LAK ΔSCF on r2SCAN geometries gives an O atom (neighbours Ga at 1.79 Å (which has 4 O), Zn at 1.98 Å (3 O), In at 2.11 Å (6 O); 3.61 Å from the defect) at an O vacancy holding one H (charge -1; as H on metal; the missing O was bonded to 1 In, 1 Ga and 2 Zn; nearest metals Ga at 2.0 Å, In at 2.1 Å, Zn at 2.3 Å, Zn at 2.4 Å and In at 3.6 Å) in a-InGaZnO₄ (remark: not checked against measurements; a learned potential made the glass; it may ionize in a larger cell; metals trap two of the electrons, and in HSE06 such forms are almost never as stable as charge +1; without the cell's charged background, about 0.2 eV higher per unit of positive charge) a core-level O 1s binding-energy shift (relative to its element's mean in the defect-free film) of -0.78 eV. LAK ΔSCF on r2SCAN geometries gives an O atom (neighbours In at 2.08 Å (which has 5 O), Zn at 2.12 Å (5 O), Zn at 2.15 Å (4 O), In at 2.21 Å (5 O); 2.87 Å from the defect) at an O vacancy (charge +2; the missing O was bonded to 2 In and 2 Zn; nearest metals In at 1.6 Å, Zn at 2.8 Å, In at 2.8 Å, Zn at 3.2 Å and Zn at 3.2 Å) in amorphous ternary oxide containing indium and zinc in a mole ratio of 1 to 3 (remark: not checked against measurements; a learned potential made the glass; includes a lasting rearrangement of the glass; without the cell's charged background, about 0.2 eV higher per unit of positive charge) a core-level O 1s binding-energy shift (relative to its element's mean in the defect-free film) of 0.29 eV. r2SCAN ΔSCF predicts that Bi on Ti's site in anatase TiO2 (I41/amd) (charge +1, atom: O with 2 Ti at 1.93 to 2.01 Å and 1 Bi at 2.05 Å, 2.0 Å from the defect) (remark: such values missed their lab check) has a core-level O 1s binding-energy shift (relative to the perfect crystal) of 0.37 eV, an initial-state part of the O 1s shift (relative to the perfect crystal) of 0.35 eV and a final-state (screening) part of the O 1s shift (relative to the perfect crystal) of 0.02 eV. PBEsol ΔSCF on r2SCAN+rVV10 geometries gives an O atom (in HO4Ru; bonded to Ru, and to 3 Ru of the surface) of reacted RuO4 (turned into HO4Ru (with H from the slab, on Ru)) on Ru(0001), with a full layer of H in fcc hollows (coverage 0.99 per nm²) (remark: not checked against measurements; other products may be lower) a core-level O 1s binding-energy shift (relative to O bonded to Ru in gaseous RuO4, after adding the adsorbate-free surface's work function) of -3.28 eV. HSE06 ΔSCF gives an O atom (bonded to 2 Si at 1.61 to 1.62 Å with an angle of 130°; 4.9 Å into the amorphous SiO2 from the interface) in a stack of SiO2 on Si(111) (model 2) (remark: atoms' shifts narrowly missed their lab check; one small model of the interface) a core-level O 1s binding-energy shift (relative to the mean line inside the amorphous SiO2) of -0.17 eV. PBEsol ΔSCF on r2SCAN+rVV10 geometries gives an O atom (in C2H7HfO3Zn; bonded to H, Hf and Zn) of the adsorbed product of the step Hf-O-H* + ZnEt2 → Hf-O-ZnEt* + C2H6 (earlier: HfCl4 binds at O-H and loses Cl as HCl, then H2O replaces the grafted group's Cl with OH, releasing HCl (three times)) on α-cristobalite SiO₂(101) surface with 4.9 single silanol groups per nm² (coverage 0.61 per nm²) (remark: not checked against measurements; the product may have lower forms) a core-level O 1s binding-energy shift (relative to O bonded to 2 H in gaseous H2O) of -2.00 eV. r2SCAN ΔSCF on r2SCAN+rVV10 geometries gives an O atom (in C5H3F6O2; bonded to C, and to Si of the surface; accepting an H bond from O) of reacted hexafluoroacetylacetone (enol) (turned into C5H3F6O2 (with H from the slab, on Si)) on hydrogen-passivated Si(100)-2×1 surface with a single H on every dimer atom (coverage 0.85 per nm²) (remark: not checked against measurements; other products may be lower) a core-level O 1s binding-energy shift (relative to O bonded to C in gaseous Hhfac) of -1.85 eV, an initial-state part of the O 1s shift (relative to O bonded to C in gaseous Hhfac) of -0.26 eV and a final-state (screening) part of the O 1s shift (relative to O bonded to C in gaseous Hhfac) of -1.59 eV. LAK ΔSCF on r2SCAN geometries predicts that an O atom (neighbours Ga at 1.89 Å (which has 4 O), Ga at 1.93 Å (4 O), Ga at 1.93 Å (4 O)) in amorphous In-Ga-Zn oxide (In:Ga:Zn = 1:4:1) (defect-free, quenched sample 1) (remark: not checked against measurements; a learned potential made the glass) has a core-level O 1s binding-energy shift (relative to its element's mean in the defect-free film) of 1.00 eV. HSE06 ΔSCF on r2SCAN geometries predicts that C on Al's site in α-Al2O3 (R-3c) (charge -1, atom: O with 1 C at 1.50 Å and 3 Al at 1.94 to 2.12 Å, 1.5 Å from the defect) (remark: such values missed their lab check) has a core-level O 1s binding-energy shift (relative to the perfect crystal) of 0.50 eV. r2SCAN ΔSCF predicts that an O atom (neighbours Zn at 1.83 Å (which has 3 O), In at 2.09 Å (5 O), In at 2.11 Å (6 O); 2.98 Å from the defect) at an O vacancy (charge +2; the missing O was bonded to 2 In and 2 Zn; nearest metals Zn at 1.9 Å, In at 2.2 Å, In at 2.3 Å, Zn at 2.5 Å and In at 3.6 Å) in amorphous indium gallium zinc oxide with an atomic ratio of In:Ga:Zn = 3:1:2 (remark: not checked against measurements; a learned potential made the glass; without the cell's charged background, about 0.2 eV higher per unit of positive charge) has a core-level O 1s binding-energy shift (relative to its element's mean in the defect-free film) of 0.17 eV. r2SCAN ΔSCF gives Au replacing Hf in monoclinic HfO₂ (charge -3, atom: O with 2 Hf at 1.99 to 2.17 Å, 1 Au at 2.01 Å and 2 O at 2.42 to 2.58 Å, 2.0 Å from the defect) (remark: such values missed their lab check) a core-level O 1s binding-energy shift (relative to the same site in the perfect crystal) of -0.67 eV, a core-level O 1s binding-energy shift (relative to the mean over O's sites in the perfect crystal) of -0.91 eV, an initial-state part of the O 1s shift (relative to the same site in the perfect crystal) of -0.39 eV and a final-state (screening) part of the O 1s shift (relative to the same site in the perfect crystal) of -0.28 eV. LAK ΔSCF on r2SCAN geometries predicts that an O atom (neighbours Ga at 1.88 Å (which has 4 O), Ga at 1.93 Å (5 O), Ga at 1.98 Å (5 O)) in amorphous In-Ga oxide (In:Ga = 1:1) (defect-free, quenched sample 2) (remark: not checked against measurements; a learned potential made the glass) has a core-level O 1s binding-energy shift (relative to its element's mean in the defect-free film) of 0.65 eV.